Within r2SCAN+rVV10, the O-centered Hf₂O dangling bond near the monolayer MoS2–amorphous HfO2 interface after H addition (1.4 Å deep in a-HfO2, measured from interface 2) (remark: one site in one model; a lower structure may be missing; not checked against measurements) is found to have a passivation reaction energy (negative if exothermic) exchanging atoms with H2 molecules (Fermi level at mid-gap of monolayer MoS2) of -2.12 eV.